rev-vdW-DF2 run on PF3-covered Si-terminated NiSi2(111), slab cell with a surface area of 1.15 nm² (remark: not checked against measurements) finished: average adsorption energy per adsorbate at a coverage of 1.7 nm⁻² (negative if bound) = -0.06 eV, average adsorption energy per adsorbate at a coverage of 2.6 nm⁻² (negative if bound) = -0.09 eV
transition-state theory on HSE06-D3(BJ)//r2SCAN+rVV10 run on non-crystalline SiO2 with 4.1 surface OH groups per square nanometer, Hf(NO3)4 adsorbed on a full inhibitor layer of (dimethylamino)trimethylsilane (bound by SiMe3(NMe2) + H* → SiC3H9* + C2H7N; 2.8 per nm²), less one molecule per cell,, in-plane cell area 1.45 nm² (remark: not checked against measurements; one patch of a glass that a learned potential made; the slab has a lower form; with estimated vibrations) finished: activation energy for molecular desorption from the Arrhenius equation at 250 °C = 0.80 eV, log10 of the rate coefficient for molecular desorption in s⁻¹ at 150 °C = 10.7, log10 of the rate coefficient for molecular desorption in s⁻¹ at 250 °C = 12.5
rev-vdW-DF2//r2SCAN+rVV10 run on Ge(100)-(2×1), with one OH and one H on each dimer, and every OH on the same side of the row, reaction O-H* + BCl3 → O-BCl2* + HCl (first ligand exchange), 1.28 nm² cell (remark: r2SCAN+rVV10 missed its lab check on barriers) finished: activation energy with respect to the adsorbed reactant = 0.88 eV, apparent barrier referenced to separated reactants = -0.48 eV, ΔE‡_rev (adsorbed products) = 0.47 eV
r2SCAN + Landauer transport run on interstitial N at the (011) twin boundary of C54-TiSi2, 0.88 solute atoms per nm², with a the shortest axis and c the longest (remark: this method missed its lab check on pure metals' clean boundaries) finished: excess specific resistance relative to the clean boundary = 0.173 fΩ m², areal resistance = 0.996 fΩ m², mean electron reflectance = 37.9 %, areal Landauer conductance = 0.3803 ×10¹⁵ S/m²
r2SCAN+rVV10 on rescaled rev-vdW-DF2 geometries run on Ru/Si-terminated RuSi(110) (CsCl structure) with one Si atom at a depth of 4.2 Å replaced by B (remark: the same calculation in rev-vdW-DF2 missed its lab check on pure metals) finished: E_subst for B replacing Si, with μ(B) = E(BH3, gas) − (3/2)E(H2, gas) and μ(Si) = E(solid Si) per atom = 0.74 eV
r2SCAN with half a core hole run on amorphous InGaZnO4 with a low mass density of 5.24 g cm⁻³, O atom (neighbours Ga at 1.83 Å (which has 4 O), Ga at 1.89 Å (5 O), Ga at 1.95 Å (5 O)), quenched sample no. 1, free of defects, convolved with a 1 eV broadening function, energies calibrated on the observed peak of ZnO (remark: such values missed their lab check; a learned potential made the glass) finished: O K-edge onset energy (σ = 0.25 Mb) = 533.12 eV, spectral centroid E_c of the oxygen K-edge absorption in the range 528 to 548 eV = 539.66 eV, energy position of peak 1 of 4 in the O K-edge X-ray absorption near-edge structure = 535.3 eV, absorption peak position E_peak at the O K edge (peak 2 of 4) = 536.5 eV, photon energy at the 3rd of 4 O K-edge absorption maxima = 539.4 eV, 4th peak energy in O K-XANES (of 4 peaks) = 541.5 eV
r2SCAN+rVV10 run on bare W(110), reaction HfI4 → HfI3* + I* at a full inhibitor layer of bis(dimethylamino)dimethylsilane (bound by SiMe2(NMe2)2 → SiC4H12N* + C2H6N*; 1.3 per nm²), less one molecule per cell,, 1.48 nm² cell finished: length of the reacting Hf–I bond in the transition-state structure = 4.15 angstrom, length of the reacting I–W bond in the transition-state structure = 3.58 angstrom
DFT (PBEsol) run on 180° polarization domain wall on the (010) plane of orthorhombic ZrO2 (space group No. 29, Pca2_1), Pbca-type wall configuration (polar layers in register, tetragonal pattern reversed) at a biaxial strain of +1% across the polar axis (remark: not checked against measurements) finished: domain wall formation energy per unit area = 1.9 mJ/m², DW motion barrier for a uniform one-step displacement of the whole wall, O confined to its cation tetrahedron = 495.0 mJ/m², ΔP across the wall (O staying in its cation tetrahedron) = 101.5 μC/cm2
DFT (PBEsol) run on CsCl-type PdLu, r2SCAN-relaxed structure finished: ρ₀λ product (constant mean free path approximation) = 8.42 ×10⁻¹⁶ Ω m²
DFT (PBEsol) run on P at the (10-12)[1-210] symmetric tilt boundary in hexagonal close-packed Ru, boundary loaded with 1.46 solute atoms per nm² (remark: the same calculation in r2SCAN missed its lab check) finished: segregation energy at the most favorable segregation site, referenced to the lowest-energy bulk Ru site (negative means segregation is favorable) = -1.52 eV
harmonic transition-state theory on optB88-vdW//rev-vdW-DF2 run on CH3CNHCH3(ads) → CH3CNHCH2(ads) + H(ads) on the Rh(111) surface (remark: the same calculation in rev-vdW-DF2 missed its lab check on barriers) finished: 200 °C forward rate constant, log10(k/s⁻¹) = 4.1, 300 °C forward rate constant, log10(k/s⁻¹) = 5.6, 400 °C forward rate constant, log10(k/s⁻¹) = 6.6, log10 of the reverse reaction rate per site in s⁻¹ at unit coverages and 300 °C = 5.7
ωB97X-D3(BJ) run on gaseous SnH3Ph⁺, doublet, cation of: trihydrido(phenyl)tin finished: ZPE = 2.980 eV
hybrid DFT (HSE06) run on peroxo species hosting self-trapped holes (charge state +2) in the amorphous phase of Ga2O3, at most a few Å from an O site at E_VBM, starting coordination 3 × Ga (r = 1.84, 1.92, 2.11 Å), μ_e at the CBM, vs. the perfect film (remark: a learned potential made the glass; not checked against measurements, and a related check on crystals missed; one site in one model) finished: energy of formation for charge state +2 = 4.71 eV
binary-encounter-Bethe (BEB) theory on Hartree-Fock orbitals with an ωB97M-V threshold run on gaseous MnOCl2, name: dichlorooxomanganese (remark: not checked against measurements; its ionization threshold is unsure; Hartree-Fock's electronic state may differ from DFT's) finished: maximum total electron-impact ionization cross section = 9.68 Å², electron energy E_max at peak ionization cross section = 80 eV
PBEsol (partly with r2SCAN force constants) + T-matrix and Boltzmann transport run on zinc-blende InAs in F-43m, Te on As's site, charge +1, no free-carrier scattering, 1e20 defects/cm³ (remark: the same calculation in r2SCAN missed its lab check on dopants that give free carriers; the defect's scattering is probably a little low; the host's gap nearly or wholly closes in this functional) finished: lattice thermal conductivity at room temperature with defect scattering from force-constant changes only = 17.0 W/m·K
r2SCAN-D4//ωB97X-D3(BJ) run on gas-phase electron-impact dissociative ionization e + WSF2 → WF2⁺ + S + 2e (remark: not checked against measurements) finished: 0 K thermochemical threshold energy = 14.00 eV